r²SCAN gives a substitutional Ni dopant in diamond cubic elemental silicon (net spin 1 μB at charge +1 and 0 μB at charge 0) (remark: the spin is unsure; such barriers missed their lab check, and real ones can be far lower) a Marcus activation energy for electron capture by the defect in charge state +1 of 0.83 eV, a classical activation energy for hole capture at charge 0, from the CC diagram of 0.00 eV and an activation barrier for capture of a hole at charge 0, Marcus model of 0.00 eV.
HSE predicts that Si on Hf's site in monoclinic HfO2 [P21/c] (net spin 0 μB at charge 0 and 1 μB at charge -1, in a metastable form at charge 0) (remark: other motions may carry the capture; one vibration describes it poorly; the host also self-traps holes; from an extrapolated curve; such barriers missed their lab check, and real ones can be far lower) has an activation barrier for capture of a hole at charge -1, Marcus model of 0.74 eV.
HISS gives W in an interstitial position in wurtzite gallium mononitride (net spin 1 μB at charge +3 and 2 μB at charge +2, in a metastable form at charge +2) (remark: such barriers missed their lab check, and real ones can be far lower) a Marcus activation energy for electron capture by the defect in charge state +3 of 0.26 eV and an activation barrier for capture of a hole at charge +2, Marcus model of 0.82 eV.
HISS predicts that B in an interstitial position in zincblende Si0.5Ge0.5 [F-43m] (an ordered alloy, net spin 1 μB at charge 0 and 0 μB at charge -1, in a metastable form at charge -1) (remark: one charge is never the lowest (negative U); a lower electronic state was found; other motions may carry the capture; such barriers missed their lab check, and real ones can be far lower) has an activation barrier for capture of a hole at charge -1, Marcus model of 0.73 eV.
HISS gives Cd replacing Si in low quartz (silicon(IV) oxide) (net spin 0 μB at charge 0 and 1 μB at charge -1) (remark: it has rearranged away from the named sites; a lower electronic state was found; the carrier changes its orbital on the way; one vibration describes it poorly; such barriers missed their lab check, and real ones can be far lower) a Marcus activation energy for electron capture by the defect in charge state 0 of 0.05 eV, a classical activation energy for hole capture at charge -1, from the CC diagram of 0.09 eV and an activation barrier for capture of a hole at charge -1, Marcus model of 0.07 eV.
r²SCAN predicts that Ir replacing Ga in indium gallium zinc oxide [P2/m] (with its cations ordered, net spin 1 μB at charge +3 and 0 μB at charge +2) (remark: one charge would lose its carrier to a band; from an extrapolated curve; such barriers missed their lab check, and real ones can be far lower) has a Marcus activation energy for electron capture by the defect in charge state +3 of 1.16 eV and an activation barrier for capture of a hole at charge +2, Marcus model of 0.46 eV.
r²SCAN gives Ir replacing Al in alpha-aluminum(III) oxide (net spin 3 μB at charge +3 and 2 μB at charge +2) (remark: one charge would lose its carrier to a band; from an extrapolated curve; such barriers missed their lab check, and real ones can be far lower) an activation barrier for capture of a hole at charge +2, Marcus model of 0.30 eV.
r²SCAN gives a N self-interstitial in beta-trisilicon tetranitride [P6_3/m] (net spin 1 μB at charge -2 and 0 μB at charge -3, in a metastable form at charge -2) (remark: one charge is never the lowest (negative U); an unsure charge correction; from an extrapolated curve; such barriers missed their lab check, and real ones can be far lower) an activation barrier for capture of a hole at charge -3, Marcus model of 0.19 eV.